First-principles data

At the vdW-DF-C09 level, Cs2FI (#127) shows a formation energy from the elements of -2.44 eV atom⁻¹. At the MACE-MPA-0 (machine-learned potential) level, Li2ZnGe2O6 (P2) shows a formation energy from the elements of -1.89 eV atom⁻¹. According to DFT-PBE, ordered Sn0.5Si0.5O2 (#88) has a formation energy from the elements of -2.02 eV atom⁻¹. At the DFT (r2SCAN) level, Sb2BiBrI2 (#4) (remark: doubtful: it relaxed to a cell whose proportions differ from the given one's by over 8%) shows a formation energy from the elements of -0.27 eV atom⁻¹.